Simulation summary

Mo5Si in Cmmm, #65; r2SCAN meta-GGA; V/N 15.0 Å^3/atom